Computed values

Q: What does HSE06 hybrid DFT give for FeNiGe (space group P63/mmc)?
A: The computed band gap Eg is 0.00 eV.

Task: estimate the r2SCAN meta-GGA result for Pd6Ag2BP (space group R-3).
Answer: ε2^inter(0.5 eV) 52, ε2^inter(0.75 eV) 36, ε2^inter(1 eV) 27, ε2^inter(1.25 eV) 24, ε2^inter(1.5 eV) 24 and ε2^inter(2 eV) 20